Calculated properties

freestanding (100)-oriented brookite (Pbca) TiO₂ film 10 cation layers thick, Miller indices referred to a 9.2 × 5.4 × 5.1 Å cell, clean surface; r2SCAN+rVV10 (remark: the same calculation in HSE06 missed its lab check; the k-mesh can miss a band edge); average bulk-referenced IP of the two surfaces 7.98 eV